{"formula": "InGa4AlSb6", "sg": "P3m1", "case": "-1.5% uniaxial strain along [11-20]", "xc": "r²SCAN", "min. optical phonon freq. at Γ (imag. as negative) [1/cm]": 28.06}
{"formula": "Al2CuPtRu2", "sg": "C2, No. 5", "xc": "HSE", "min. optical phonon freq. at Γ (imag. as negative) [1/cm]": 92.86}
{"formula": "B2NRh2Sr", "sg": "I4/mmm, No. 139", "xc": "GGA-PBEsol", "min. optical phonon freq. at Γ (imag. as negative) [1/cm]": 127.3}
{"formula": "Co3Ni2Pt", "sg": "P4/mmm, No. 123", "case": "on the lattice of PtNi2Al3", "xc": "HSE", "remark": "doubtful: the run may have ended in a false, metastable or unconverged electronic or spin state", "min. optical phonon freq. at Γ (imag. as negative) [1/cm]": 115.1}
{"formula": "LiSbSr", "sg": "P-6m2, No. 187", "xc": "PBEsol+D3", "min. optical phonon freq. at Γ (imag. as negative) [1/cm]": 86.68}
{"formula": "NbAuLi", "sg": "Cmme", "xc": "r²SCAN", "min. optical phonon freq. at Γ (imag. as negative) [1/cm]": 39.18}
{"formula": "Ag6Ga", "sg": "C2/m", "xc": "r²SCAN", "min. optical phonon freq. at Γ (imag. as negative) [1/cm]": 56.87}
{"formula": "SrAg2Ga2", "sg": "I4/mmm", "xc": "r²SCAN", "remark": "doubtful", "min. optical phonon freq. at Γ (imag. as negative) [1/cm]": 35.63}
{"formula": "AlAs3Ga3P", "sg": "R3m, No. 160", "case": "+2.4% biaxial strain in the (11-20) plane", "xc": "GGA-PBEsol", "min. optical phonon freq. at Γ (imag. as negative) [1/cm]": 50.13}
{"formula": "A15 Cr3Si", "case": "-3% biaxial strain in the (111) plane, other dimensions held", "xc": "GGA-PBEsol", "min. optical phonon freq. at Γ (imag. as negative) [1/cm]": 232.4}
{"formula": "AsIrLa", "sg": "I41md, No. 109", "case": "-1% biaxial strain in the (100) plane", "xc": "PET-MAD-S 1.6 (machine-learned potential)", "min. optical phonon freq. at Γ (imag. as negative) [1/cm]": 33.10}
{"formula": "cubic O2Zn", "case": "+0.5% biaxial strain in the (110) plane", "xc": "r2SCAN+D4", "min. optical phonon freq. at Γ (imag. as negative) [1/cm]": 131.1, "mean high-frequency relative permittivity": 3.793, "static refractive index n(0) averaged over directions": 1.948}
{"formula": "GdTeSe2O", "sg": "P4/nmm", "case": "+2.4% shear strain between [100] and [001]", "xc": "PET-OMat-S (machine-learned potential)", "min. optical phonon freq. at Γ (imag. as negative) [1/cm]": 33.23}
{"formula": "Au2BaGa2", "sg": "I4/mmm, No. 139", "case": "+2.25% uniaxial strain along [001], other dimensions held", "xc": "r²SCAN", "min. optical phonon freq. at Γ (imag. as negative) [1/cm]": 54.85}
{"formula": "SiW", "sg": "P4/nmm, No. 129", "xc": "WC", "min. optical phonon freq. at Γ (imag. as negative) [1/cm]": 170.9}
{"formula": "ScInBiO2", "sg": "I4mm", "case": "-1.2% biaxial strain in the (001) plane", "xc": "GGA-PBEsol", "min. optical phonon freq. at Γ (imag. as negative) [1/cm]": 14.44}
{"formula": "Ga2Mn", "sg": "P4/mmm, No. 123", "xc": "PET-OMat-S (machine-learned potential)", "min. optical phonon freq. at Γ (imag. as negative) [1/cm]": 121.2}
{"formula": "CdCu2S2Se2Sn", "sg": "C2, No. 5", "case": "+0.75% biaxial strain in the (001) plane", "xc": "GGA-PBEsol", "min. optical phonon freq. at Γ (imag. as negative) [1/cm]": 52.28}
{"formula": "RhV", "sg": "Cmmm, No. 65", "case": "+4.5% biaxial strain in the (100) plane, other dimensions held", "xc": "HSE", "min. optical phonon freq. at Γ (imag. as negative) [1/cm]": 128.0}
{"formula": "Cd2Hg3STe4", "sg": "R3m", "xc": "r²SCAN", "min. optical phonon freq. at Γ (imag. as negative) [1/cm]": 16.39}
{"formula": "GeSi5", "sg": "P3m1, No. 156", "xc": "LDA", "min. optical phonon freq. at Γ (imag. as negative) [1/cm]": 86.69}
{"formula": "In3AlAs2Sb2", "sg": "Cmm2", "case": "+0.5% uniaxial strain along [010]", "xc": "HSE", "min. optical phonon freq. at Γ (imag. as negative) [1/cm]": 47.82}
{"formula": "Al3CuGaInO8", "sg": "R3m, No. 160", "case": "-1.5% biaxial strain in the (0001) plane", "xc": "GGA-PBEsol", "min. optical phonon freq. at Γ (imag. as negative) [1/cm]": 88.16}
{"formula": "rocksalt CHf", "sg": "Fm-3m, No. 225", "case": "+3% biaxial strain in the (111) plane, other dimensions held", "xc": "HSE", "min. optical phonon freq. at Γ (imag. as negative) [1/cm]": 348.8}